DFT results

α-cristobalite SiO₂(101) surface with 4.9 single silanol groups per nm², Si atom (in C3H9O2Si; bonded to 2 O and C, and to O of the surface) of the adsorbed product of the step O-H* + SiMe(OMe)3 → O-SiMe(OMe)2* + MeOH, coverage = 0.61/nm2
functional: r²SCAN ΔSCF on r²SCAN+rVV10 geometries
remark: its lab check passed, but had no case like this; the product may have lower forms
core-level Si 2p3/2 binding energy (from the vacuum level of the adsorbate-free surface, calibrated to one measured line): 108.15 eV
core-level Si 2p3/2 binding-energy shift (relative to the substrate's own line): -0.49 eV
initial-state part of the Si 2p3/2 shift (relative to the substrate's own line): -0.47 eV
final-state (screening) part of the Si 2p3/2 shift (relative to the substrate's own line): -0.02 eV

clean (0001) surface of β-Si₃N₄, surface Si atom (bonded to 3 N, and to F of the adsorbate; 0.3 Å below the adsorbate-free surface's top heavy atom) beside intact adsorbed CHF3, coverage = 0.67/nm2
functional: r²SCAN ΔSCF on r²SCAN+rVV10 geometries
remark: its lab check passed, but had no case like this; the surface is metastable, as it has a lower form; at best metastable, as a reacted form is lower
core-level Si 2p3/2 binding energy (from the vacuum level of the adsorbate-free surface, calibrated to one measured line): 107.53 eV
core-level Si 2p3/2 binding-energy shift (relative to the substrate's own line): 0.73 eV
initial-state part of the Si 2p3/2 shift (relative to the substrate's own line): 0.58 eV
final-state (screening) part of the Si 2p3/2 shift (relative to the substrate's own line): 0.15 eV

0.25 ML O(hcp)/Ru(0001)-(2×2), Si atom (in C8H20N2Si; bonded to 2 N, and to O and Ru of the surface) of reacted SiH2(NHtBu)2 (split into C8H20N2Si (on O and Ru) and 2 × H (on Ru)), coverage = 0.57/nm2
functional: r²SCAN ΔSCF on r²SCAN+rVV10 geometries
remark: its lab check passed, but had no case like this; other products may be lower
core-level Si 2p3/2 binding energy (from the Fermi level, calibrated to one measured line): 100.54 eV

clean Si(100)-p(2×2) with buckled dimers, surface Si atom (bonded to 3 Si, and to O of the adsorbate; 0.3 Å below the adsorbate-free surface's top heavy atom; one of 2 alike) beside reacted RuO4 (inserted into a surface Si-Si bond), coverage = 0.85/nm2
functional: r²SCAN ΔSCF on r²SCAN+rVV10 geometries
remark: its lab check passed, but had no case like this; other products may be lower
core-level Si 2p3/2 binding energy (from the vacuum level of the adsorbate-free surface, calibrated to one measured line): 104.48 eV
core-level Si 2p3/2 binding-energy shift (relative to the substrate's own line): 0.23 eV
initial-state part of the Si 2p3/2 shift (relative to the substrate's own line): -0.02 eV
final-state (screening) part of the Si 2p3/2 shift (relative to the substrate's own line): 0.25 eV

Si0.5Ge0.5(100), with OH on each dimer's Si and H on its Ge, on alternate sides of the row, surface Si atom (bonded to 2 Si and Ge, and to F of the adsorbate; 2.9 Å below the adsorbate-free surface's top heavy atom) beside reacted ClF3 (split into Cl (on Si) and 3 × F (on Si)), coverage 0.82 per nm²
functional: r²SCAN ΔSCF on r²SCAN+rVV10 geometries
remark: one random arrangement of the alloy; other products may be lower
core-level Si 2p3/2 binding energy (from the vacuum level of the adsorbate-free surface, calibrated to one measured line): 104.68 eV
core-level Si 2p3/2 binding-energy shift (relative to the substrate's own line): 1.05 eV
initial-state part of the Si 2p3/2 shift (relative to the substrate's own line): 0.63 eV
final-state (screening) part of the Si 2p3/2 shift (relative to the substrate's own line): 0.42 eV